Calculated properties

formula	space group	case	lab value	functional	remark	result
a vacancy of W in free-standing monolayer WSSe (Janus 2H)	-	-	-	rev-vdW-DF2	such values missed their lab check	transition level above valence band (+1/0) -0.12 eV; transition level below conduction band (+1/0) 1.87 eV; transition level relative to the vacuum level (+1/0) -5.76 eV; transition level above valence band (0/-1) 1.02 eV; transition level below conduction band (0/-1) 0.72 eV; transition level relative to the vacuum level (0/-1) -4.62 eV
cubic indium aluminum arsenide In<sub>3</sub>AlAs<sub>4</sub>	P-43m, #215	Ta at an interstitial site, an ordered alloy	-	HSE06	a lower state may be missing; spin-orbit coupling matters here, and is left out; less sure for a partly filled d or f shell; a charge may not be stable; an unsure finite-size correction; this method missed its lab check	transition level above valence band (+5/+4) 0.06 eV; transition level below conduction band (+5/+4) 0.98 eV
Fe adatom on a freestanding 2H-MoS<sub>2</sub> monolayer	-	-	-	r2SCAN+rVV10 with spin–orbit coupling	such values missed their lab check	transition level above valence band (+2/+1) -0.82 eV; transition level below conduction band (+2/+1) 2.55 eV; transition level relative to the vacuum level (+2/+1) -6.94 eV; transition level above valence band (+1/0) 0.90 eV; transition level below conduction band (+1/0) 0.83 eV; transition level relative to the vacuum level (+1/0) -5.22 eV
polar orthorhombic HfO<sub>2</sub>	Pca2<sub>1</sub>, #29	Hf-site Re	-	HSE06	spin-orbit coupling matters here, and is left out; less sure for a partly filled d or f shell; the host's gap may be too narrow	transition level above valence band (0/-1) 4.43 eV; transition level below conduction band (0/-1) 1.64 eV
an adatom of H on free-standing monolayer SnO	-	-	-	r2SCAN+rVV10 with spin–orbit coupling	an unsure charge correction; such values missed their lab check	transition level above valence band (-1/-2) 4.14 eV; transition level below conduction band (-1/-2) -0.73 eV; transition level relative to the vacuum level (-1/-2) -1.72 eV
α-Al2O3	R-3c	interstitial Au, net spin 0 μB at charge +1 and 1 μB at charge 0, in a metastable form at charge +1	-	DD-r2SCAN	one charge is never the lowest (negative U)	transition level above valence band (+1/0) 6.75 eV; transition level below conduction band (+1/0) 3.40 eV
K adatom on a freestanding 2H-MoTe<sub>2</sub> monolayer	-	-	-	r2SCAN+rVV10 with spin–orbit coupling	a carrier spreads over the cell; such values missed their lab check	transition level above valence band (0/-1) 1.33 eV; transition level below conduction band (0/-1) -0.29 eV; transition level relative to the vacuum level (0/-1) -3.62 eV
tetragonal PbTiO<sub>3</sub>	P4mm, #99	Ti-site In	-	DD-RSH-CAM	this method missed its lab check	transition level above valence band (0/-1) 0.46 eV; transition level below conduction band (0/-1) 3.42 eV
4H-SiC	-	interstitial Si, net spin 1 μB at charge -1 and 0 μB at charge -2	-	DD-r2SCAN	one charge is never the lowest (negative U)	transition level above valence band (-1/-2) 3.06 eV; transition level below conduction band (-1/-2) 0.44 eV
orthorhombic GeAsSe	Pnna, #52	P at an interstitial site	-	DD-RSH-CAM	a lower state may be missing; a charge may not be stable; this method missed its lab check	transition level above valence band (+1/0) 0.92 eV; transition level below conduction band (+1/0) 1.56 eV; transition level above valence band (0/-1) 1.14 eV; transition level below conduction band (0/-1) 1.34 eV
gallium arsenide GaAs	-	Ga-site Au	GaAs (F-43m): defect level above the valence band = 0.397 eV (for Au, acceptor, substitutional, DLTS), defect level above the valence band = 0.4 eV (for Au, acceptor, Hall effect)	HSE06	spin-orbit coupling matters here, and is left out; less sure for a partly filled d or f shell	transition level above valence band (0/-1) 0.51 eV; transition level below conduction band (0/-1) 0.84 eV; transition level above valence band (-1/-2) 0.81 eV; transition level below conduction band (-1/-2) 0.55 eV
zinc-blende BAs	-	B-site Fe	-	G0W0 from r2SCAN + r2SCAN relaxation energies	less sure for a partly filled d or f shell; not converged with the cell's size; not checked against measurements	transition level above valence band (+1/0) 0.66 eV
vacancy of Sn beside a vacancy of S in free-standing monolayer 1T-SnS2	-	-	-	rev-vdW-DF2	an unsure charge correction; such values missed their lab check	transition level above valence band (0/-2) 1.89 eV; transition level below conduction band (0/-2) -0.41 eV; transition level relative to the vacuum level (0/-2) -5.05 eV
ZrO2	Pca21	interstitial Pt	-	HSE06	a lower state may be missing; spin-orbit coupling matters here, and is left out; less sure for a partly filled d or f shell; the host's gap may be too narrow; this method missed its lab check	transition level above valence band (+4/+2) 1.80 eV; transition level below conduction band (+4/+2) 3.73 eV; transition level above valence band (+2/0) 3.13 eV; transition level below conduction band (+2/0) 2.40 eV
aluminum arsenide AlAs	-	Al-site C	-	HSE06	this method missed its lab check	transition level above valence band (+1/0) 1.35 eV; transition level below conduction band (+1/0) 0.74 eV; transition level above valence band (0/-1) 1.77 eV; transition level below conduction band (0/-1) 0.32 eV
zinc-blende BN	-	Ni at an interstitial site	-	G0W0 from r2SCAN + r2SCAN relaxation energies	a lower state may be missing; less sure for a partly filled d or f shell; the host's gap may be too narrow; not converged with the cell's size; not checked against measurements	transition level above valence band (+1/0) 2.33 eV
tetragonal GeSi<sub>3</sub>	P-4m2, #115	Ge-site Zn, an ordered alloy	-	DD-RSH-CAM	may be too deep; this method missed its lab check	transition level above valence band (0/-1) 0.29 eV; transition level below conduction band (0/-1) 0.61 eV
ferroelectric LiNbO<sub>3</sub>	-	Li-site Si	-	DD-RSH-CAM	-	transition level above valence band (+3/+1) 5.08 eV; transition level below conduction band (+3/+1) 1.22 eV
N_O in amorphous In-Ga oxide (In:Ga = 1:5)	-	at an O site originally bonded to Ga at 1.87 Å, Ga at 1.91 Å, Ga at 1.92 Å	-	r²SCAN	a learned potential made the glass; not checked against measurements, and a related check on crystals missed; one site in one model	transition level above valence band (+1/-1) 1.58 eV
orthorhombic Si<sub>2</sub>CN<sub>4</sub>	Aea2, #41	N-site H, on the 8b site with 1 C neighbours at a mean 1.21 Å	-	HSE06	the carriers may be the host's own; a charge may not be stable; the host's gap may be too narrow	transition level above valence band (0/-2) 4.64 eV; transition level below conduction band (0/-2) 1.17 eV
ferroelectric LiTaO<sub>3</sub>	R3c, #161	Ta-site Sb	-	DD-RSH-CAM	-	transition level above valence band (+1/0) 1.63 eV; transition level below conduction band (+1/0) 4.99 eV; transition level above valence band (0/-2) 5.42 eV; transition level below conduction band (0/-2) 1.20 eV
Al interstitial inside the layer of free-standing monolayer 2H-WSe<sub>2</sub>	-	-	-	r2SCAN+rVV10 with spin–orbit coupling	the same atoms are lower as another defect; its spin or shape changed in this method; such values missed their lab check	transition level above valence band (+1/0) -0.02 eV; transition level below conduction band (+1/0) 1.43 eV; transition level relative to the vacuum level (+1/0) -5.11 eV
beta-Si<sub>3</sub>N<sub>4</sub>	-	Si-site Li	-	DD-RSH-CAM	the carriers may be the host's own; a charge may not be stable	transition level above valence band (+3/0) 0.85 eV; transition level below conduction band (+3/0) 6.03 eV
corundum-type Ga<sub>2</sub>O<sub>3</sub>	-	Cl at an interstitial site	-	G0W0 from r2SCAN + r2SCAN relaxation energies	a lower state may be missing; an unsure finite-size correction; the host's gap may be too narrow; not converged with the cell's size; not checked against measurements	transition level above valence band (+5/+3) 1.21 eV
rhombohedral zinc indium gallium oxide ZnInGaO<sub>4</sub>	R3m, #160	Au at an interstitial site	-	r2SCAN with HSE06 band edges	a lower state may be missing; the guest may have taken a host atom's site; spin-orbit coupling matters here, and is left out; less sure for a partly filled d or f shell; an unsure finite-size correction; the host's gap may be too narrow	transition level above valence band (+3/+1) 0.90 eV; transition level below conduction band (+3/+1) 2.13 eV
bixbyite In<sub>2</sub>O<sub>3</sub>	-	O-site P	-	DD-RSH-CAM	the host's gap may be too wide; this method missed its lab check	transition level above valence band (+3/+1) 3.02 eV; transition level below conduction band (+3/+1) 0.66 eV
CH on S's site in free-standing monolayer 1T-HfS2	-	-	-	dielectric-dependent range-separated hybrid r2SCAN	the defect holds the carrier little better than the perfect sheet does; such values missed their lab check	transition level above valence band (+2/+1) -0.16 eV; transition level below conduction band (+2/+1) 3.22 eV; transition level relative to the vacuum level (+2/+1) -7.66 eV
diamond (C)	-	B-H pair (B<sub>C</sub>–H<sub>i</sub>), in its lowest form at each charge	-	DD-r2SCAN	the pair may not be bound	transition level above valence band (0/-1) 4.29 eV; pressure coefficient of the transition level's height above the valence band (0/-1) 15 meV/GPa; pressure coefficient of the transition level's depth below the conduction band (0/-1) -9 meV/GPa
MgAl<sub>2</sub>O<sub>4</sub> spinel	-	Mg-site Ge	-	G0W0 from r2SCAN + r2SCAN relaxation energies	the host's gap may be too narrow; not converged with the cell's size; not checked against measurements	transition level above valence band (+2/0) 5.36 eV
Sn on Se's site in free-standing monolayer SnSe (puckered)	-	-	-	rev-vdW-DF2	one charge is never the lowest in HSE06 (negative U); an unsure charge correction; such values missed their lab check	transition level above valence band (+2/+1) 0.07 eV; transition level below conduction band (+2/+1) 0.94 eV; transition level relative to the vacuum level (+2/+1) -4.46 eV
wurtzite BeO	P63mc	vanadium (V, which isn't a vacancy) on Be's site	-	DD-RSH-CAM	less sure for a partly filled d or f shell; the host's gap may be too wide; this method missed its lab check	transition level above valence band (+3/+2) 1.19 eV; transition level below conduction band (+3/+2) 10.49 eV; transition level above valence band (+2/+1) 2.63 eV; transition level below conduction band (+2/+1) 9.04 eV; transition level above valence band (+1/0) 6.50 eV; transition level below conduction band (+1/0) 5.18 eV
monoclinic Al<sub>7</sub>BN<sub>8</sub>	Cm, #8	Al-site Zr, an ordered alloy, on the 4b site with 4 N neighbours at a mean 1.90 Å	-	G0W0 from r2SCAN + r2SCAN relaxation energies	less sure for a partly filled d or f shell; the host's gap may be too narrow; not converged with the cell's size; not checked against measurements	transition level above valence band (+1/0) 4.10 eV; transition level above valence band (0/-1) 4.49 eV